r2SCAN, Reuss's bound at 300 K predicts that HfN (space group R-3m) has a bulk modulus in the Reuss approximation at T = 300 K from the r2SCAN meta-GGA of 266.3 GPa. As measured, HfN (rock salt, Fm-3m) has a bulk modulus of 306 GPa (from single-crystal elastic constants).